With rev-vdW-DF2, we obtain for the band of the umbrella of CH3 bonded to Si (3 modes per cell) at the reacting site after the step SiMe3Cl → SiMe3* + Cl* on bare (100) facet of TiN (slab model with a cell area of 1.2 nm²) (remark: such values missed their lab check in r2SCAN+rVV10; the product may have lower forms) a harmonic wavenumber (intensity-weighted mean) of 1262 cm-1.